First-principles data

Compound; Symmetry; Case; Theory; Remark; Result
CaPb2SnTe4; P4/mmm; +1.2% biaxial strain in the (001) plane; MACE-MPA-0 (machine-learned potential); -; "energy difference ΔE with respect to the unstrained lattice 2.886 meV per atom; half-trace of the in-plane stress tensor (compression negative) 1.094 GPa"
BaAg2TiF8; P2/m; -0.75% biaxial strain in the (100) plane; PBEsol+U; -; "energy difference ΔE with respect to the unstrained lattice 0.534 meV per atom; half-trace of the in-plane stress tensor (compression negative) -0.746 GPa"
silica (SiO2); C2; +0.75% uniaxial strain along [100]; non-SCC DFTB (tight binding); -; "energy difference ΔE with respect to the unstrained lattice 0.174 meV per atom; σ_uniaxial (tensile > 0) 0.464 GPa"
ordered Sc0.5In0.25Al0.25N; P2/m; +1.2% uniaxial strain along [100]; PET-OMAD-S (machine-learned potential); -; "energy difference ΔE with respect to the unstrained lattice 1.387 meV per atom; σ_uniaxial (tensile > 0) 3.431 GPa"
Li2TlAlSe4; I-4; -1% biaxial strain in the (001) plane; PET-OMAD-S (machine-learned potential); -; "energy difference ΔE with respect to the unstrained lattice 0.528 meV per atom; half-trace of the in-plane stress tensor (compression negative) -0.350 GPa"
cubic BaF2; Fm-3m; +1.6% biaxial strain in the (110) plane; PET-OMat-S (machine-learned potential); -; "energy difference ΔE with respect to the unstrained lattice 2.909 meV per atom; half-trace of the in-plane stress tensor (compression negative) 1.393 GPa"
ZnTe; P6422; +2.4% biaxial strain in the (11-20) plane; DFT (LDA); -; "energy difference ΔE with respect to the unstrained lattice 9.526 meV per atom; half-trace of the in-plane stress tensor (compression negative) 2.559 GPa"
MgZn2O3; I-4m2; -1% biaxial strain in the (001) plane; PBEsol+U; -; "energy difference ΔE with respect to the unstrained lattice 0.873 meV per atom; half-trace of the in-plane stress tensor (compression negative) -1.135 GPa"
ordered Ta0.5Nb0.5CoSi; P-4m2; +1.5% biaxial strain in the (001) plane; DFT-r2SCAN; -; "energy difference ΔE with respect to the unstrained lattice 8.209 meV per atom; half-trace of the in-plane stress tensor (compression negative) 5.883 GPa"
ordered Si0.5Ge0.5; P3m1; +3% biaxial strain in the (0001) plane; PET-MAD-S 1.6 (machine-learned potential); -; "energy difference ΔE with respect to the unstrained lattice 20.55 meV per atom; half-trace of the in-plane stress tensor (compression negative) 4.900 GPa"
CdN6; C2; -2.4% uniaxial strain along [100]; r2SCAN+SOC; -; "energy difference ΔE with respect to the unstrained lattice 0.797 meV per atom; σ_uniaxial (tensile > 0) -0.720 GPa"
ordered In0.6Ga0.2Al0.2N; R3m; +3% biaxial strain in the (10-10) plane; DFT-r2SCAN; -; "energy difference ΔE with respect to the unstrained lattice 21.85 meV per atom; half-trace of the in-plane stress tensor (compression negative) 8.320 GPa"
silver thiophosphate (Ag3PS4); Pmn2_1; +1.5% biaxial strain in the (001) plane; r2SCAN+D3(BJ)-ATM; -; "energy difference ΔE with respect to the unstrained lattice 2.543 meV per atom; half-trace of the in-plane stress tensor (compression negative) 1.323 GPa"
CsKPdGe2; P-6m2; +2% biaxial strain in the (10-10) plane; B3LYP; -; "energy difference ΔE with respect to the unstrained lattice 6.976 meV per atom; half-trace of the in-plane stress tensor (compression negative) 1.168 GPa"
LiLa2CuO2S2; P-4m2; +0.8% biaxial strain in the (100) plane; PBEsol+D3; -; "energy difference ΔE with respect to the unstrained lattice 1.084 meV per atom; half-trace of the in-plane stress tensor (compression negative) 1.293 GPa"
CoPdGe4; R-3m; -2% biaxial strain in the (0001) plane; r2SCAN+rVV10; doubtful; energy difference ΔE with respect to the unstrained lattice 0.886 meV per atom